* orthorhombic Zn2Ni11O13 (zinc nickel oxide) (#71): Boltzmann equation in r²SCAN+U mean fractional linewidth ⟨Γ/ω⟩ at T = 300 K from the r2SCAN+U phonon Boltzmann equation 1.87 %